{"compound": "rhombohedral TaSc3C2N2", "space_group": "No. 166", "method": "r2SCAN", "ΔE_f [eV per atom]": -1.5}